Q: What does DFT (LDA) give for monoclinic ordered TlCu3Se0.5S1.5 (Cm) (remark: doubtful: the gap is so narrow that the bands may be inverted)?
A: The me* is 0.32 m₀.

Q: What does DFT-PBEsol give for rhombohedral B2Ga2P3Sb (R3m) (remark: doubtful)?
A: The me* is 0.36 m₀.

Task: estimate the DFT-PBEsol result for cubic ordered AgI0.25Cl0.75 (Pm-3m).
Answer: me* 0.23 m₀

Task: estimate the r2SCAN+D3(BJ)-ATM result for monoclinic ordered Sc1.5Al1.5NO3 (C2/m).
Answer: me* 0.88 m₀

Q: What does mBEEF give for triclinic AlOPSe2Te (P1) (remark: doubtful)?
A: The me* is 0.93 m₀.

Q: What does rVV10 give for monoclinic ordered LiAlS1.5Se0.5 (C2)?
A: The me* is 0.42 m₀.

Q: What does DFT-r2SCAN give for monoclinic GeLi2SeTe (P21/m)?
A: The me* is 0.26 m₀.

Task: estimate the DFT-PBEsol result for rhombohedral Ba2O8Re2Sr (R-3m) (remark: not the ground state; doubtful: the gap is so narrow that the bands may be inverted).
Answer: me* 1.30 m₀

Q: What does DFT-PBEsol give for rhombohedral Ga2O6Zn3 (R3m)?
A: The me* is 0.18 m₀.

Q: What does optB88-vdW give for monoclinic Cs2S2Se2SrZn2 (C2/m)?
A: The me* is 0.24 m₀.

Task: estimate the DFT-r2SCAN result for monoclinic ordered NaIn2I1.5Cl1.5 (C2) (remark: doubtful).
Answer: me* 0.43 m₀

Task: estimate the HLE17 result for SrIn2PbCl6 (R3).
Answer: me* 1.76 m₀

Task: estimate the DFT-PBEsol result for MgHgZnTe3 (Cm).
Answer: me* 0.07 m₀

Task: estimate the rev-vdW-DF2 result for tetragonal ordered AlP0.2As0.8 (I-4m2) (remark: doubtful).
Answer: me* 0.39 m₀

Q: What does PBEsol+U give for orthorhombic ordered Mg0.8Hg0.2Se0.4Te0.6 (Imm2)?
A: The me* is 0.13 m₀.

Q: What does HLE17 give for tetragonal KNa2O4P (I-42m)?
A: The me* is 0.55 m₀.